Simulation summary

* CoNi3Si4 (Pm, No. 6): DFT-PBE average DOS within approximately ±0.2 eV of the Fermi level 0.266 states/eV per atom
* GdCoAgB2 (I-4m2, No. 119): DFT (r2SCAN) average DOS within approximately ±0.2 eV of the Fermi level 0.555 states/eV per atom, spin polarisation of the electronic states near the Fermi level -23.68 %, highest spin magnetic moment among all atomic sites 6.812 Bohr magnetons
* CoCu (P3m1, No. 156), (0001) plane strained biaxially by -1%: AM05 average DOS within approximately ±0.2 eV of the Fermi level 0.822 states/eV per atom, spin polarisation of the electronic states near the Fermi level -58.25 %, highest spin magnetic moment among all atomic sites 1.638 Bohr magnetons
* PtIrSi (Pm, No. 6): AM05 average DOS within approximately ±0.2 eV of the Fermi level 0.578 states/eV per atom